First-principles data

We ran r²SCAN on HfTaC2 [Cm] (-1% biaxial strain in the (001) plane) and found that its density of states within about 0.4 eV of the Fermi level is 0.238 states/eV per atom, its energy relative to the unstrained cell is 5.225 meV/atom and its mean in-plane stress, positive in tension is -7.142 GPa.
We ran PBEsol on Hf2TiVO8 [Pm] (+2.25% biaxial strain in the (010) plane, other dimensions held) and found that its largest spin moment on one atom is 0.929 μB and its mean in-plane stress, positive in tension is 5.623 GPa.